Simulation summary

crystal  space group  case  functional  remark  incompressibility [GPa]  experimental value
Ag2CuHgAs2S6  P1  -  PET-OMat-S (machine-learned potential)  -  32  -
BaCaSn2O6  P4/mmm  -  MACE-MPA-0 (machine-learned potential)  -  142  -
CdZnSSe  P3m1  -  Stillinger-Weber (force field)  -  69  -
ZrN (zirconium mononitride)  P63/mmc, no. 194  -  r²SCAN  -  239  ZrN (cubic rocksalt, Fm-3m): bulk modulus = 249 GPa
HfZrO4  Pmmn  -  r²SCAN+D3(BJ)-ATM  -  200  -
ZrC  Fm-3m  on the lattice of ZrN  GGA-PBEsol  -  320  unstrained ZrC (cubic, Fm-3m): bulk modulus = 223 GPa (293 K, polycrystal average from single-crystal data)
LuNiBi  F-43m, no. 216  at the lattice parameters of LuNiSb  PET-OMat-S+D3(BJ) (machine-learned potential)  -  122  -
zinc blende ZnS  F-43m, no. 216  -  PET-MAD-S 1.6+D3(BJ) (machine-learned potential)  -  78  bulk modulus = 76.5 GPa (sphalerite, isothermal)
La3Pt3Sb4  I-43d, no. 220  -  PET-MAD-S 1.6 (machine-learned potential)  -  69  -
zinc-blende cadmium sulphide  -  -  GGA-PBE  -  54  CdS (wurtzite, P63mc): bulk modulus = 62.7 GPa
Ba4TeSe3  Pm-3m, no. 221  -  LAK  -  37  -
TiS2 (titanium(IV) sulfide)  I-42d, no. 122  -  GGA-PBEsol  -  14  TiS2 (P-3m1): bulk modulus = 45.9 GPa
YGaAl2O6  R3  -  SevenNet-0 (machine-learned potential)  -  176  -
Ga3PAsSb  P3m1, no. 156  -  GGA-PBEsol  -  65  -
TaNS  C2/m  -  SevenNet-l3i5 (machine-learned potential)  doubtful: it relaxed to a cell whose proportions differ from the given one's by over 8%  21  -
TaCrN2  P3m1, no. 156  -  PET-OMat-S (machine-learned potential)  -  203  -
RuAl2  Fddd, no. 70  -  GGA-PBE  -  168  -
KLuF4 (potassium lutetium tetrafluoride)  R-3m, no. 166  -  GGA-PBEsol  -  61  -
antiperovskite Sc3SnC  -  -  PET-MAD-S 1.6 (machine-learned potential)  -  95  -
Ti2Fe4InAs  R-3m  -  MACE-MPA-0 (machine-learned potential)  -  155  -
Al4P3As  Amm2, no. 38  -  GFN1-xTB (tight binding)  -  70  -
Hf4TiC2N3  R3m, no. 160  -  PET-MAD-S 1.6 (machine-learned potential)  -  224  -
PtAl2  I4/mmm  -  GGA-PBE  -  146  -
TiNbN2  C2/m  -  PET-OMAD-S (machine-learned potential)  -  277  -